Calculated properties

- Fm-3m Al(100) on Pnma SrHfO3(010): r²SCAN+rVV10 (remark: this method failed a lab check: work of separation) ideal work of separation 1.29 J m-2
- trigonal La2O3(0001)/YOF(0001): r²SCAN+rVV10 ideal work of separation 1.32 J m-2, shortest distance across the interface 2.43 Å, interface dipole -1.06 eV